Simulation summary

[r2SCAN+SOC] CsNa2Bi (P-3m1), Te substituting for Bi, 1 in 8 (remark: doubtful: it includes the strain energy of another functional's geometry): ΔE_sub = -1.28 eV
[MACE-MPA-0 (machine-learned potential)] AgCo7 (P1, triclinic), Au on the Ag site, 1-in-4 replacement: ΔE_sub = -0.52 eV
[DFT (LDA)] In5P2AsSb2 (Cm), Se substituting for P, 1 in 6 (remark: doubtful: it includes the strain energy of another functional's geometry): ΔE_sub = -0.03 eV
[hybrid DFT (HSE06)] Mo4NbTaP6 (P-6m2, hexagonal), Sb on the P site (next to 3 Mo and 3 Ta), 1-in-18 replacement: ΔE_sub = 2.79 eV
[mBEEF] MgCd7S4Se4 (P1), In substituting for Cd (site 2 of 7), 1 in 14 (remark: doubtful: it includes the strain energy of another functional's geometry): ΔE_sub = 1.12 eV
[r2SCAN+D3(BJ)] Al4ScY3 (P4/mmm, tetragonal), Zn on the Al site (8-fold site), 1-in-16 replacement (remark: doubtful: it includes the strain energy of another functional's geometry): ΔE_sub = -0.03 eV
[hybrid DFT (HSE06)] scheelite hafnium germanate, Br on the O site, 1-in-16 replacement: ΔE_sub = 7.43 eV
[DFT (LDA)] Ga5InSr3Ba2 (P-6m2, hexagonal), Zn on the Ga site (3-fold site), 1-in-20 replacement (remark: doubtful: it includes the strain energy of another functional's geometry): ΔE_sub = 0.80 eV
[DFT (PBEsol)] Al2Cu3CoTi2 (Pm, monoclinic), Ga on the Al site (5-fold site), 1-in-8 replacement: ΔE_sub = 0.05 eV
[DFT (r2SCAN)] InSc3N4 (I4/mmm, tetragonal), Si on the In site, 1-in-4 replacement (remark: doubtful): ΔE_sub = 0.06 eV
[AM05] CoTa2 (I4/mcm, tetragonal), Pd on the Co site, 1-in-8 replacement (remark: doubtful: it includes the strain energy of another functional's geometry): ΔE_sub = 0.49 eV
[SevenNet-l3i5 (machine-learned potential)] γ-trititanium pentoxide, S on the O site (site 1 of 3), 1-in-20 replacement: ΔE_sub = 3.97 eV
[r2SCAN+rVV10] BaSi2 (barium disilicide) (P6/mmm, hexagonal), Li on the Si site, 1-in-24 replacement: ΔE_sub = -0.79 eV
[PET-OMat-S (machine-learned potential)] Ag2MgGeS4 (Pmn2_1, orthorhombic), Sb on the Ge site, 1-in-4 replacement: ΔE_sub = 1.33 eV
[DFT (r2SCAN)] rock salt titanium carbide (Fm-3m, cubic), As on the Ti site, 1-in-16 replacement: ΔE_sub = 7.22 eV
[DFT (PBEsol)] NiBa3O4 (R-3c, rhombohedral), Lu on the Ba site, 1-in-12 replacement: ΔE_sub = -1.03 eV
[DFT (PBEsol)] Sc3InO2 (Pmmn), Cd substituting for In, 1 in 4: ΔE_sub = 0.39 eV
[r2SCAN+SOC] AlGa5AsSb5 (Pm, monoclinic), Sn on the Ga site (site 5 of 5), 1-in-20 replacement (remark: doubtful: it includes the strain energy of another functional's geometry): ΔE_sub = 0.79 eV
[r2SCAN+rVV10] L12 Cu3Pd, As on the Cu site, 1-in-24 replacement (remark: doubtful: it includes the strain energy of another functional's geometry): ΔE_sub = -0.41 eV
[r2SCAN+rVV10] RbP2H3O6 (P-1, triclinic), Si on the P site (site 2 of 2), 1-in-4 replacement (remark: doubtful: it includes the strain energy of another functional's geometry): ΔE_sub = 0.86 eV
[PET-MAD-S 1.6 (machine-learned potential)] TiSi3TaC5 (P3m1, trigonal), B on the C site (site 2 of 5), 1-in-20 replacement: ΔE_sub = 1.48 eV
[hybrid DFT (HSE06)] Pt3Cu5 (Cmmm), Cd substituting for Cu (site 1 of 3), 1 in 20: ΔE_sub = -0.39 eV
[DFT (PBEsol)] Pt2Ge (I4/mmm, tetragonal), Sb on the Ge site, 1-in-8 replacement: ΔE_sub = 0.71 eV
[DFT (r2SCAN)] G-phase Al12Mn, vanadium on the Mn site, 1-in-4 replacement: ΔE_sub = -0.15 eV